Computed values

L12 Fe3Ni was studied in PW91, where its net magnetic moment equals 1.46 μB per atom.
An atomically thin sheet of SbTe4V was studied in PBE, where its net magnetic moment equals 0.18 μB per atom.
Within PBE, MnO7Sb2Zn (#5) is found to have a net magnetic moment of 0.45 μB per atom.
Se4SnV (#164) (+1.5% equibiaxial strain in (0001)) was studied in PBE+D3(BJ), where its net magnetic moment equals 0.19 μB per atom.
CoFe6Ni5 (#123) was studied in PBEsol, where its net magnetic moment equals 1.68 μB per atom.
An atomically thin sheet of cobalt dioxide (uniaxially strained in-plane by +3.2%, normal to a shortest lattice vector) was studied in LDA (remark: doubtful: the smearing may have much effect on the result), where its net magnetic moment equals 0.31 μB per atom.
Co3GeSi2 (Cmmm) was studied in PBEsol, where its net magnetic moment equals 0.26 μB per atom.
Within PBE, Co2Ga5La3Sn4 (#71) is found to have a net magnetic moment of 0.00 μB per atom.